Simulation summary

Hf1 Ru4 Si4 Sr1(010) [C2/m] (d_slab = 6.2 Å) was studied in PBEsol, where its electronic density of states near the Fermi level (within about 0.2 eV) equals 0.658 states/eV per atom.

Within PBEsol, Fe substituting for Os in A15 Mo3Os [Pm-3n] (1 in 8) is found to have an electronic density of states near the Fermi level (within about 0.4 eV) of 0.957 states/eV per atom, a spin polarization P close to the Fermi level of 1.62 %, a net spin magnetic moment per cell of 2.111 μ_B and a maximum site-projected spin moment of 1.892 μ_B.

Within PBE, C1 O1 W2(11-20) [P3m1] (d_slab = 8.8 Å) is found to have a WF of 4.65 eV.

Cd2ZnSeTe2 [P3m1] was studied in PBEsol, where its V/N equals 29.8 Å³ per atom.

Ag1 Co1 [P4/nmm] was studied in EAM (force field), where its VRH shear modulus G equals 45.98 GPa, its E_Hill equals 123.9 GPa, its second-order elastic constant C11 equals 209.3 GPa, its second-order elastic constant C12 equals 82.17 GPa, its second-order elastic constant C13 equals 121.9 GPa and its second-order elastic constant C33 equals 151.0 GPa.

Within LDA, O5 Ta2 [Cmmm] (remark: doubtful: it includes the strain energy of another functional's geometry) is found to have a formation energy of -3.18 eV/atom. Measurements on O5 Ta2 (phase not stated) find a formation enthalpy of -488.8 kcal/mol (298 K, combustion calorimetry).

Al2 F9 In1 [P-3m1] was studied in LAK, where its V/N equals 13.6 Å³ per atom.

The (110) surface of B2 PdCu [Pm-3m] (10.5 Å film) was studied in PBE, where its WF equals 5.03 eV.

A neutral K interstitial (K_i) in H4 K4 Ni1 Pt1 [P4/mmm] (30-site supercell) was studied in PBEsol, where its theoretical E_gap (HOMO-LUMO) equals 0.000 eV.

As1 Ga3 Sb2 [P3m1] was studied in MACE-MPA-0 (machine-learned potential), where its V/N equals 27.8 Å³ per atom.

Within LDA, Heusler LiAg2In is found to have an electronic density of states near the Fermi level (within about 0.4 eV) of 0.291 states/eV per atom.

Within PBEsol, N substituting for O in PdCu2O4 [C2/c] (1 in 16) is found to have a unit cell dimension a of 7.539 Å, a unit-cell edge length b of 10.02 Å, a length of lattice vector c of 5.331 Å, an average bond length at the dopant site (3 nearest neighbors) of 1.900 Å and a volume change per atom of -0.628 %.

Within r2SCAN, Hf1 Si4 Ti1 W2 [Pm] is found to have an electronic density of states near the Fermi level (within about 0.4 eV) of 0.522 states/eV per atom.

Within rev-vdW-DF2, a 2D sheet of Cl1 Y1 [R-3m] (layer count 1) is found to have a WF of 4.97 eV.

Nb1 O8 Ta1 Y2 [C2] was studied in PBEsol (remark: doubtful: it includes the strain energy of another functional's geometry), where its formation energy equals -3.29 eV/atom.

Within PBEsol, the (0001) surface of hexagonal Gd2O3 [P-3m1] (11.7 Å film) is found to have a valence band maximum below the vacuum level of 5.85 eV.

Within r2SCAN, Sc2Al [P63/mmc] is found to have a unit cell dimension a of 4.890 Å, a length of lattice vector c of 6.174 Å, a theoretical density of 3.037 g/cm³, an avg. NN distance r_NN of 2.911 Å and a smallest interatomic separation of 2.823 Å. As measured, it has a = 4.888, c = 6.166 Å (Ni2In type, powder, X-ray diffraction).

Within MACE-MPA-0 (machine-learned potential), Al2 Ga3 In1 P6 [C2] is found to have a VRH shear modulus G of 41.32 GPa, an E_Hill of 106.4 GPa, a Poisson's ratio (Hill) of 0.287, an empirical-model Hv of 6.239 GPa, a polycrystalline P-wave velocity of 6.220 km/s and a polycrystalline shear wave velocity of 3.397 km/s.

Within optB88-vdW, a sheet of Sb2OS2 [C2/m] (1 layer) is found to have a valence band maximum below the vacuum level of 5.51 eV.

Within HSE06, a neutral O interstitial (O_i) in Eu3 O12 Sb5 [I-43m] (40-site supercell) is found to have a theoretical E_gap (HOMO-LUMO) of 1.848 eV, a net spin magnetic moment per cell of 36 μ_B and a maximum site-projected spin moment of 5.886 μ_B.

A neutral Ga vacancy in InGaBP3 [P3m1] (24-atom cell) was studied in PBEsol, where its mean outward NN displacement Δr around the defect equals -0.241 Å and its largest displacement of a host atom equals 0.365 Å.

Sb substituting for Se in CdHgSSe [P3m1] (1 in 9) was studied in PBEsol, where its unit cell dimension a equals 4.235 Å, its length of lattice vector c equals 6.979 Å, its average bond length at the dopant site (4 nearest neighbors) equals 2.729 Å and its volume change per atom equals 0.929 %.

Within PBEsol, a slab model of the (110) surface of Ni1 W1 (ca. 9 Å thick, outermost tungsten exchanged for manganese) is found to have an electronic density of states near the Fermi level (within about 0.2 eV) of 0.974 states/eV per atom, a spin polarization P close to the Fermi level of 0.19 % and a maximum site-projected spin moment of 3.477 μ_B.

TiVO4 [Pmc21] was studied in r2SCAN, where its electronic density of states near the Fermi level (within about 0.4 eV) equals 0.126 states/eV per atom, its spin polarization P close to the Fermi level equals 98.19 % and its maximum site-projected spin moment equals 1.056 μ_B.

Pb3 S1 Se2(001) [Immm] (d_slab = 19.6 Å) was studied in PBE, where its avg. NN distance r_NN equals 2.964 Å, its distance between the top and bottom atomic planes of the slab equals 17.36 Å and its smallest interatomic separation equals 2.815 Å.

Al3 In1 P2 Sb2 [Fmm2] was studied in PBEsol, where its m_h* (harmonic average over directions) equals 0.179 m0 and its mixing energy relative to In2PSb and Al2PSb in the P-4m2 structure equals 0.903 meV per atom.

zinc-blende GaSb [F-43m] was studied in HSE06@PBE, where its theoretical band gap equals 1.00 eV. Measurements on it find a band gap of 0.68 eV (300 K).

N substituting for Ge in SiGe [P-6m2] (under +0.8% of biaxial strain in the (0001) plane, 1 in 18) was studied in r2SCANh (remark: doubtful: the moment doesn't fit the electron count, so bands are partly filled on this k-mesh), where its theoretical E_gap (HOMO-LUMO) equals 0.000 eV, its net spin magnetic moment per cell equals 0.750 μ_B and its maximum site-projected spin moment equals 0.157 μ_B.

Zn replacing Al (Zn_Al) (site 1 of 5) in Al10 Mo1 W1 [P312] (3.33% Zn substitution) was studied in PBEsol, where its unit cell dimension a equals 4.876 Å, its length of lattice vector c equals 8.822 Å, its average bond length at the dopant site (12 nearest neighbors) equals 2.773 Å and its volume change per atom equals -0.150 %.

Within LDA, Sn replacing Bi (Sn_Bi) in Bi1 S4 V1 [P-6m2] (1-in-4 replacement) is found to have an electronic density of states near the Fermi level (within about 0.4 eV) of 0.674 states/eV per atom, a net spin magnetic moment per cell of 0.000 μ_B and a maximum site-projected spin moment of 0.000 μ_B.

Within LDA, a neutral Al interstitial (Al_i) in Al1 Ga1 N2 [Cm] (36-site supercell) is found to have a theoretical largest spacing between adjacent energy levels near the Fermi level of 1.893 eV and a theoretical E_gap (HOMO-LUMO) of 0.000 eV.

Te replacing As (Te_As) (site 4 of 5) in Al2 As5 Ga3 [Cm] (1-in-15 replacement) was studied in PBE+D3(BJ) (remark: doubtful: it includes the strain energy of another functional's geometry), where its substitutional energy equals 0.98 eV.